{"compound": "cubic InAgKCsCl6", "space_group": "F-43m, no. 216", "method": "r2SCAN+D3(BJ)", "remark": "doubtful: it includes the strain energy of another functional's geometry", "energy of mixing from Cs2AgInCl6 and K2AgInCl6 in the Fm-3m structure [meV/atom]": 1.400}